First-principles data

formula & case & method & remark & average length of the bonds undergoing the stretching vibration [Å] \\
\hline
hydroxylated monoclinic HfO2(-111), with 2.3 terminal OH and 2.3 bridging OH per nm² & band of the Hf-O stretch of OH bonded to Hf (one mode per cell) at the reacting site after the step O-H* + O-Hf(OH)3* → (O)2Hf(OH)2* + H2O (earlier: HfCl4 binds at O-H and loses Cl as HCl, then H2O replaces the grafted group's Cl with OH, releasing HCl (three times)), 1.3 nm² cell & rev-vdW-DF2 & the product may have lower forms & 1.944 \\
OH-terminated α-cristobalite SiO$_{2}$(101) with 4.9 single Si-OH groups per nm² & band of the Si-O stretch of OH bonded to Ru and Si (mixed with the bend of CH bonded to two C and Ru; one mode per cell) at the reacting site before the step O-Ru(C5H5)* + H2O + H2O → O-Ru(OH)* + CpH + H2O (earlier: RuCp2 binds at O-H and loses Cp as CpH), 1.6 nm² per periodic cell & PBEsol & - & 1.671 \\